First-principles data

Pd$_{2}$Ni$_{2}$TiZrHfAs$_{4}$ in Pm
functional: DFT (r2SCAN)
distance between the nearest nickel and arsenic atoms: 2.36 Å
distance between the nearest titanium and arsenic atoms: 2.49 Å
distance between the nearest palladium and arsenic atoms: 2.50 Å
distance between the nearest hafnium and nickel atoms: 2.70 Å
distance between the nearest zirconium and arsenic atoms: 2.70 Å

In$_{3}$CuTi$_{12}$ in P4/mmm
functional: DFT (r2SCAN)
mean Bader effective charge Q$_{B}$ of Ti: 0.57 e
mean Bader effective charge Q$_{B}$ of Cu: -1.83 e
mean Bader effective charge Q$_{B}$ of In: -1.68 e

InMnAc$_{2}$O$_{6}$ in C2/m
functional: r2SCAN+U
average Bader volume per Mn atom: 7.8 Å^3
average Bader volume per In atom: 10.9 Å^3
average Bader volume per Ac atom: 20.9 Å^3
average Bader volume per O atom: 12.9 Å^3

CrAcO$_{4}$ in I4$_{1}$/amd
functional: r2SCAN+U
hole eff. mass (ab plane): 5.0 m_e
c-axis hole effective mass: 5.5 m_e

Rb2CoBr5 in Pmmm
functional: hybrid DFT (HSE06)
largest unsigned sphere-projected magnetic moment among cobalt sites: 2.34 Bohr magnetons
largest unsigned sphere-projected magnetic moment among bromine sites: 0.10 Bohr magnetons

RuMoNb$_{3}$ in Cmcm
functional: DFT (r2SCAN)
absorption cross section per particle volume (C$_{abs}$/V) for a small sphere immersed in water, 400 to 700 nm: 8.3 μm²/μm³
absorption cross section per particle volume (C$_{abs}$/V) for a small sphere immersed in water, 700 to 1350 nm: 3.0 μm²/μm³

Na2O3Pu in C2/c
functional: DFT (r2SCAN)
electron effective mass along a: 5.5 m_e
electron effective mass along b: 7.0 m_e

VTaBa$_{2}$S$_{6}$ in C2/m
functional: hybrid DFT (HSE06)
calculated lowest direct bandgap: 1.32 eV
calculated fundamental gap including spin–orbit effects: 1.31 eV